bare Cu(111) versus 4H-SiC(0001), with one OH on each top Si atom, initial uptake of HfCl4 with no inhibitor, partial pressure of the precursor: 10 Pa; transition-state theory on rev-vdW-DF2//r2SCAN+rVV10 (no better than guessing on published processes) (remark: this method missed its lab check on sticking probabilities; first steps on ideal surfaces, not a film's selectivity; the limits are for a further step that takes 1 s or no time; this approach missed its lab check on selectivity); log₁₀ of uptake rate on Cu(111) over hydroxylated SiC (lower limit, 150 °C) -8.8; log₁₀ of uptake rate on Cu(111) over hydroxylated SiC (lower limit, 250 °C) -10.1; log₁₀ of uptake rate on Cu(111) over hydroxylated SiC (lower limit, 350 °C) -10.6; upper bound on log₁₀(r_Cu(111)/r_SiC) for hydroxylated SiC at 150 °C 0.0; upper bound on log₁₀(r_Cu(111)/r_SiC) for hydroxylated SiC at 250 °C 0.1; upper bound on log₁₀(r_Cu(111)/r_SiC) for hydroxylated SiC at 350 °C 0.4